{"compound": "Sr2H2ICl", "space_group": "P4mm", "method": "DFT-HSE06", "theoretical minimum direct band gap [eV]": 4.99}
{"compound": "BF5Hg4", "space_group": "P1", "method": "DFT-HSE06", "theoretical minimum direct band gap [eV]": 1.85}
{"compound": "Ag2BaS2", "space_group": "P-3m1", "method": "DFT-HSE06", "theoretical minimum direct band gap [eV]": 1.97}
{"compound": "La4S2O4(SO4)", "space_group": "C222", "method": "r2SCAN+D4", "theoretical minimum direct band gap [eV]": 2.88}
{"compound": "LuOF", "space_group": "R-3m", "method": "DFT-HSE06", "theoretical minimum direct band gap [eV]": 6.53}
{"compound": "ZnSe2O5 (zinc diselenite)", "space_group": "Pbcn", "method": "DFT-HSE06", "theoretical minimum direct band gap [eV]": 4.41}
{"compound": "nitronium nitrate (dinitrogen pentoxide)", "method": "DFT-HSE06", "theoretical minimum direct band gap [eV]": 3.26}
{"compound": "As2CdTe5Tl2", "space_group": "P3m1", "method": "DFT-HSE06", "theoretical minimum direct band gap [eV]": 0.91}
{"compound": "C2N4Zr", "space_group": "Pbcn", "method": "r2SCAN+D4", "theoretical minimum direct band gap [eV]": 2.98}
{"compound": "FK5La4O16Si4", "space_group": "I-4", "method": "DFT-HSE06", "theoretical minimum direct band gap [eV]": 6.92}
{"compound": "Br3NbS", "space_group": "C2", "method": "DFT-HSE06", "theoretical minimum direct band gap [eV]": 2.86}
{"compound": "AlBrMgTe2", "space_group": "P3m1", "method": "DFT-HSE06", "theoretical minimum direct band gap [eV]": 2.03}